Computed values

CaHfPd6 (space group P4/mmm), Ba substituting for Ca, 1 in 4 / optB88-vdW / density of states within about 0.4 eV of the Fermi level 0.517 states/eV per atom
rhombohedral ordered AlP0.5As0.5 (space group R-3m), neutral vacancy on the arsenic sublattice, supercell of 32 atoms / PBEsol+D3(BJ) / density of states within about 0.4 eV of the Fermi level 0.242 states/eV per atom
tetragonal Ag2Pd5Zr (space group I4/mmm), neutral palladium on the silver site, supercell of 32 atoms / HSE12s / density of states within about 0.4 eV of the Fermi level 0.253 states/eV per atom
tetragonal Al8Fe4Hf (space group I4/mmm) / HSE06 / density of states within about 0.4 eV of the Fermi level 0.322 states/eV per atom / spin polarisation near the Fermi level -20.88 % / largest spin moment on one atom 2.483 μB